DFT results

crystal	symmetry	case	method	remark	result
RhBO3	R-3c	Ru substituting for Rh, 1 in 8	HSE06	doubtful: it includes the strain energy of another functional's geometry	ΔE_sub 0.00 eV
AuCuCs2Br6	I4/mmm	(100)-oriented surface, 15.1 Å thick	r2SCAN	-	electron affinity (EA) 5.27 eV
AlMnSi	P4/nmm	(001)-oriented surface, 11.4 Å thick	optB86b-vdW+SOC	doubtful: it includes the strain energy of another functional's geometry	surface energy γ 1.86 J/m²
Cr2Sc2CSi2	C2/m	neutral Cr-on-Sc antisite defect, 28-atom supercell, elemental reference states	r2SCAN	doubtful	formation energy 2.77 eV
AlZnFe2	I-4m2	(100)-oriented surface, 5.4 Å thick	PET-OMat-S (machine-learned potential)	-	surface energy γ 1.83 J/m²
ordered Pb2SnSe2.5Te0.5	P3m1	Sb-for-Pb substitution (site 1 of 4), on 1 of 12 sublattice sites	HSE06	-	calculated largest eigenvalue gap in the neighborhood of the Fermi level 0.525 eV; calculated electronic gap between occupied and empty levels 0.000 eV
Co3Pt3Ni2	Immm	(100) surface, 3.6 Å film	PBEsol	-	average nearest-neighbour interatomic distance 2.440 Å; distance between the top and bottom atomic planes of the slab 2.484 Å; smallest interatomic separation 2.400 Å
Ni3Ti-type Pt3Ti	-	-	HSEsol	-	density of states N(E) averaged over approximately E_F ± 0.4 eV 0.249 states/eV per atom
Pb3SnTi12	Imm2	-	r2SCAN+rVV10	-	mean atomic volume 18.1 Å³/atom
In2Ba3As2P2	Cm	-	r2SCAN	-	average nearest-neighbor distance for arsenic atoms 2.679 Å; average nearest-neighbor distance for phosphorus atoms 2.583 Å
ZnCaSbH	R-3m	Te-for-Sb substitution, on 1 of 8 sublattice sites	MACE-MPA-0 (machine-learned potential)	-	ΔE_sub -0.48 eV
BaSrTaNbO6	F-43m	-	HSEsol	doubtful: it includes the strain energy of another functional's geometry	mixing energy relative to Ba2TaNbO6 and Sr2TaNbO6 in the Fm-3m structure 3.479 meV atom⁻¹
GaCuV2	P21/m	(010)-oriented surface, 9.4 Å thick	r2SCAN+SOC	doubtful: it includes the strain energy of another functional's geometry	surface energy γ 2.11 J/m²
Pd6InBi2	P-62m	-	PBEsol	-	mean atomic volume 17.6 Å³/atom
VTiGe	P4/nmm	(001)-oriented surface, 14.0 Å thick	r2SCAN+rVV10	-	net magnetic moment μ 0.24 μB per atom
La3ScH4I8	Imm2	-	rVV10	-	reciprocal of the direction-averaged inverse hole effective mass 2.679 m₀; mixing energy relative to LaHI2 and ScHI2 in the P63/mmc structure 22.80 meV atom⁻¹